Computed values

BH$_2$OC(CH$_3$)(CHC(CH$_3$)(O))* → BHOC(CH$_3$)(CHC(CH$_3$)(O))* + H* on Rh(100) by harmonic transition-state theory on rev-vdW-DF2 (remark: this method missed its lab check on barriers; a lower, chelated state may have been missed) => log10 of the forward rate constant in s⁻¹ (200 °C) 11.2, log10 of the forward rate constant in s⁻¹ (300 °C) 11.5, log10 of the forward rate constant in s⁻¹ (400 °C) 11.7
the reaction Ni(tmeda)Cl2* → Ni(CH3N(CH3)CH2CHN(CH3)CH3)Cl2* + H* on Al/Ni-terminated NiAl(110) precovered with 21.9 Ni per nm², 1.64 nm² cell, tmeda: tetramethylethylenediamine by harmonic transition-state theory on RPBE//rev-vdW-DF2 (remark: may include the slab's own magnetism; the program warned about an electronic state; an adsorbed state may be short-lived; the barrier may be too low, as DFT didn't follow the whole path; may be too fast, as any rise to the separated fragments isn't counted; may be bound too weakly, as this method favours another spin) => log10 of the forward rate constant in s⁻¹ (200 °C) -1.9, log10 of the forward rate constant in s⁻¹ (300 °C) 0.7, log10 of the forward rate constant in s⁻¹ (400 °C) 2.6
dissociation of adsorbed cyclo[CH$_2$CH$_2$CH$_2$CH$_2$CH$_2$] into cyclo[CH$_2$CH$_2$CH$_2$CH$_2$CH]* and H* on Co/Si-terminated CoSi$_2$(110) by harmonic transition-state theory on rev-vdW-DF2 (remark: this method missed its lab check on barriers) => log10 of the forward rate constant in s⁻¹ (200 °C) 2.8, log10 of the forward rate constant in s⁻¹ (300 °C) 4.4, log10 of the forward rate constant in s⁻¹ (400 °C) 5.6, log10 of the backward rate constant in s⁻¹ (300 °C, per site at unit coverages) 5.8, log10 of the reaction probability per collision from the gas (300 °C) -7.1
dissociation of Mo(acac)3* into Mo(acac)2* and acac* on Mo(110) with 9.1 preadsorbed H atoms per nm², 1.75 nm² cell, acac: acetylacetonate by harmonic transition-state theory on optB88-vdW//rev-vdW-DF2 (remark: the same calculation in rev-vdW-DF2 missed its lab check on clean surfaces' barriers; may be too fast, as any rise to the separated fragments isn't counted) => log10 of the forward rate constant in s⁻¹ (200 °C) 8.3, log10 of the forward rate constant in s⁻¹ (300 °C) 9.1, log10 of the forward rate constant in s⁻¹ (400 °C) 9.7, log10 of the reaction probability per collision from the gas (300 °C, if the layer doesn't block it) 0.0
elementary step MoO$_2$Br$_2$* → MoOBr$_2$* + O* on the Si termination of tetragonal MoSi$_2$(112) at 8.1 nm⁻² Cl precoverage, cell cross-section 1.24 nm^2 by harmonic transition-state theory on rev-vdW-DF2 (remark: this method missed its lab check on clean surfaces' barriers; the surface itself rearranges; an adsorbed state may be short-lived; the layer has a lower arrangement that the search missed; the layer rearranges into a higher form than its reference, and a lower one may exist; may include a further rebuilding of the surface; may be too fast, as any rise to the separated fragments isn't counted) => log10 of the forward rate constant in s⁻¹ (200 °C) 9.8, log10 of the forward rate constant in s⁻¹ (300 °C) 10.1, log10 of the forward rate constant in s⁻¹ (400 °C) 10.2
scission of surface-bound CCHCHCC into surface-bound CCHCHC and a carbon adatom on Ir(100) by harmonic transition-state theory on r²SCAN+rVV10//rev-vdW-DF2 (remark: the same calculation in rev-vdW-DF2 missed its lab check on barriers) => log10 of the forward rate constant in s⁻¹ (200 °C) -1.7, log10 of the forward rate constant in s⁻¹ (300 °C) 1.0, log10 of the forward rate constant in s⁻¹ (400 °C) 2.9, log10 of the backward rate constant in s⁻¹ (300 °C, per site at unit coverages) -4.4
CCCHC(CF$_2$)O* → CCCHC(CF)O* + F* step on a θ-CuAl$_2$(101) slab with mixed Al/Cu termination by harmonic transition-state theory on rev-vdW-DF2 (remark: this method missed its lab check on barriers) => log10 of the forward rate constant in s⁻¹ (200 °C) 7.6, log10 of the forward rate constant in s⁻¹ (300 °C) 8.4, log10 of the forward rate constant in s⁻¹ (400 °C) 9.0, log10 of the backward rate constant in s⁻¹ (300 °C, per site at unit coverages) -5.9
H loss from adsorbed SiHCl$_3$ to give SiCl$_3$* and H* on the Ni/Si termination of NiSi(111) after preadsorption of 2.6 PF$_3$/nm², cell cross-section 1.16 nm^2 by harmonic transition-state theory on rev-vdW-DF2 (remark: this method missed its lab check on clean surfaces' barriers; may be too fast, as any rise to the separated fragments isn't counted) => log10 of the forward rate constant in s⁻¹ (200 °C) 4.0, log10 of the forward rate constant in s⁻¹ (300 °C) 5.3, log10 of the forward rate constant in s⁻¹ (400 °C) 6.3, log10 of the reaction probability per collision from the gas (300 °C, if the layer doesn't block it) -7.9